DFT results

DFT-PBE run on In2Ga2S3Se (Pm), Pb substituting for In (next to 1 Ga, 2 S and 1 Se), 1 in 8 finished: a = 4.849 Å, b-axis lattice constant = 3.895 Å, unit cell dimension c = 10.47 Å, mean distance between the dopant and its 4 nearest neighbours = 2.787 Å, atomic volume change ΔΩ/Ω0 = -0.549 %
DFT-PBE run on TeSe2 (P43212) finished: a = 6.522 Å, unit cell dimension c = 9.184 Å
DFT-PBEsol run on CaMgTe₂ (P3m1), (0001) biaxial strain, ε∥ = +1.2% finished: a = 4.796 Å, unit cell dimension c = 7.717 Å
DFT-PBEsol run on Ga₃Al₂Sb₅ (Cm), zinc replacing gallium (ZnGa) (site 2 of 3), on 1 of 9 sublattice sites finished: a = 7.510 Å, b-axis lattice constant = 4.339 Å, unit cell dimension c = 17.83 Å, mean distance between the dopant and its 4 nearest neighbours = 2.609 Å, atomic volume change ΔΩ/Ω0 = -0.457 %